According to DFT-r2SCAN, Ti2AgAl3 (R-3m) (remark: doubtful) has a largest atomic spin magnetic moment of 0.854 Bohr magnetons.
According to rev-vdW-DF2, P substituting for Se (site 1 of 5) in Nb2Mo2S3Se5 (Cm) (1 in 15) has a density of states N(E) averaged over approximately EF ± 0.4 eV of 0.457 states/eV per atom.